DFT results

compound	symmetry	theory	result
Lu$_2$O$_2$IBr	R$\bar{3}$m	r2SCAN meta-GGA	energy separation to the next band at the valence band maximum 0.00 eV; minimum energy separation to the next conduction band for states near the CBM 0.00 eV; closest approach in energy of the top valence band to the next lower band around the VBM 0.00 eV; average in-plane hole effective mass (r2SCAN) 0.62 m_e
KMnBi	P4/nmm	r2SCAN+rVV10	energy separation to the next band at the valence band maximum 0.00 eV; minimum energy separation to the next conduction band for states near the CBM 0.50 eV; closest approach in energy of the top valence band to the next lower band around the VBM 0.00 eV
infinite-layer SrFeO2	P4/mmm	r2SCAN meta-GGA	energy separation to the next band at the valence band maximum 0.89 eV; minimum energy separation to the next conduction band for states near the CBM 1.19 eV; closest approach in energy of the top valence band to the next lower band around the VBM 0.33 eV
Cd5Te4Cl2	C2	r2SCAN+rVV10	energy separation to the next band at the valence band maximum 0.02 eV; minimum energy separation to the next conduction band for states near the CBM 0.29 eV; closest approach in energy of the top valence band to the next lower band around the VBM 0.01 eV; splitting between the spin-up and spin-down conduction band minima 0.00 eV; absolute VBM offset between spin channels 0.00 eV